Calculated properties

[r²SCAN] CoTi7N8 (Fm-3m): shear modulus = 189 GPa, tensile modulus = 464 GPa
[r²SCAN] HfCu2 (I4/mmm), treated as non-magnetic: shear modulus = 46.5 GPa, tensile modulus = 126 GPa
[r²SCAN] FeVO3 (Pna21): shear modulus = 62 GPa, tensile modulus = 165 GPa
[r²SCAN] TlCuFe2Se2S2 (P2): shear modulus = 10 GPa, tensile modulus = 27 GPa
[r2SCAN+rVV10] C14 NbMn2: shear modulus = 103 GPa, tensile modulus = 238 GPa
[r2SCAN+U] V2B2O5 (Pna21): shear modulus = 98 GPa, tensile modulus = 247 GPa
[r²SCAN] YAgOTe (P4/nmm): shear modulus = 37 GPa, tensile modulus = 97 GPa
[r²SCAN] Fe3Rh4 (C2/m): shear modulus = 83 GPa, tensile modulus = 220 GPa
[LDA] Ni3PdPtCu3 (P4mm): shear modulus = 83 GPa, tensile modulus = 221 GPa
[r²SCAN] paracelsian-type SrGa2Si2O8: shear modulus = 36 GPa, tensile modulus = 92 GPa
[r2SCAN+rVV10] BaTa2Se2S2 (Pmm2): shear modulus = 38 GPa, tensile modulus = 97 GPa
[r2SCAN+rVV10] BeSi2O5 (P-1): shear modulus = 49 GPa, tensile modulus = 125 GPa
[r²SCAN] Fe3GeH (Pm-3m): shear modulus = 70 GPa, tensile modulus = 181 GPa
[r²SCAN] VBe3 (Pm-3m): shear modulus = 125 GPa, tensile modulus = 295 GPa
[PBEsol] Ta4Ir5As5 (I-4): shear modulus = 55 GPa, tensile modulus = 150 GPa
[r²SCAN] Ti2VCo3H5 (P4/nmm): shear modulus = 71 GPa, tensile modulus = 188 GPa